According to r²SCAN on HSE06 geometries, the O-vacancy pair (O_N–V_N) in Si2N2O (Cmc2_1) (charge +1, spin 1/2, about C1 symmetry) (remark: this charge is never the stable one) has a total spin population on the N atoms of 0.17 electrons, a total spin population on the O atoms of 0.14 electrons and a total spin population on the Si atoms of 0.69 electrons. According to PBEsol on HSE06 geometries, the vacancy-O pair (V_Si–O_i) in β-Si3N4 (charge -3, spin 1/2, about Cs symmetry) has a total spin population on the N atoms of 0.44 electrons, a total spin population on the O atoms of 0.51 electrons and a total spin population on the Si atoms of 0.06 electrons.